formula & space group & method & average DOS within approximately ±0.2 eV of the Fermi level [states/eV per atom] \\
\hline
Ga3NPSb & P3m1 & HSE & 0.080 \\